Simulation summary

[hybrid DFT (HSE06)] double perovskite Ba2MgUO6, Pb-for-Mg substitution (PbMg), 1 in every 4 substituted (remark: doubtful): calculated widest gap near the Fermi level = 2.175 eV
[vdW-DF2] Ca6PtO8 in Fm-3m, neutral O vacancy (6-fold site), 30-atom cell: calculated widest gap near the Fermi level = 1.655 eV, calculated gap between filled and empty levels = 0.000 eV
[DFT-PBEsol] Cs2SnSb2 in C2/c: calculated widest gap near the Fermi level = 0.576 eV, calculated gap between filled and empty levels = 0.576 eV
[r2SCAN0] rhombohedral Ca4 Ir1 O6 in R-3c, Hf-for-Ca substitution (HfCa) (6-fold site), 1 in every 16 substituted: calculated widest gap near the Fermi level = 2.849 eV, net spin moment of the cell = 2 μB, largest spin moment on one atom = 0.699 μB
[DFT-PBEsol] Ba3NF3 in P21/m, As substituting for N, 1 in 4: calculated widest gap near the Fermi level = 1.230 eV, calculated gap between filled and empty levels = 1.230 eV
[DFT-PBEsol] K2NiPbN6O12 in Fm-3, neutral K vacancy, 44-atom cell (remark: doubtful): calculated widest gap near the Fermi level = 0.770 eV
[PBE0] orthorhombic C1 N1 in Pnnm: calculated widest gap near the Fermi level = 6.139 eV, calculated gap between filled and empty levels = 6.139 eV
[r2SCAN0] triclinic B4 Cu1 Li6 O10 in P1, neutral Li vacancy (VLi) (site 2 of 6), calculated in a cell of 42 atoms (remark: doubtful): calculated widest gap near the Fermi level = 2.888 eV
[PBE0] monoclinic Bi1 F1 O2 Pb1 in P21/m, Sn-for-Pb substitution (SnPb), 1 in every 6 substituted: calculated widest gap near the Fermi level = 3.498 eV, calculated gap between filled and empty levels = 3.498 eV
[hybrid DFT (HSE06)] BaLaCuSe3 in Pnma, Sr substituting for La, 1 in 8: calculated widest gap near the Fermi level = 1.951 eV, calculated gap between filled and empty levels = 0.000 eV
[r2SCAN+D4] monoclinic As3 In7 P4 in Cm, neutral antisite As on the In sublattice (AsIn) (site 4 of 7), calculated in a cell of 42 atoms: calculated widest gap near the Fermi level = 0.471 eV, calculated gap between filled and empty levels = 0.471 eV
[hybrid DFT (HSE06)] tetragonal SiS2 in I-42d, Pd-for-Si substitution (PdSi), 1 in every 8 substituted: calculated widest gap near the Fermi level = 2.137 eV, calculated gap between filled and empty levels = 0.993 eV, net spin moment of the cell = 2 μB, largest spin moment on one atom = 0.528 μB
[DFT (r2SCAN)] trigonal As2 Ca1 Mn2 in P-3m1, Te-for-As substitution (TeAs), 1 in every 12 substituted: calculated widest gap near the Fermi level = 0.379 eV, calculated gap between filled and empty levels = 0.000 eV
[hybrid DFT (HSE06)] monoclinic Ga5 In1 P6 in P2, neutral P vacancy (VP) (next to 3 Ga and 1 In), calculated in a cell of 24 atoms: calculated widest gap near the Fermi level = 0.324 eV, calculated gap between filled and empty levels = 0.000 eV
[hybrid DFT (HSE06)] 4H-ZnS, Cr-for-Zn substitution (CrZn) (site 1 of 2), 1 in every 16 substituted (remark: doubtful): calculated widest gap near the Fermi level = 1.756 eV; vs experiment: undoped ZnS (4H, P63mc): band gap = 3.85 eV
[hybrid DFT (HSE06)] orthorhombic As1 Ir1 Te1 in Pmn21: calculated widest gap near the Fermi level = 0.621 eV, calculated gap between filled and empty levels = 0.621 eV